Calculated properties

r2SCAN run on Ti at the Σ5 (001) twist grain boundary in bcc Mo, substituting for Mo, 2.01 solute atoms per nm² (remark: the solute's site lies off the boundary plane) finished: shortest titanium-molybdenum distance = 2.70 angstrom, Bader charge qB of the Ti impurity = 1.23 e, GB expansion along the plane normal, referenced to the clean GB = 0.03 angstrom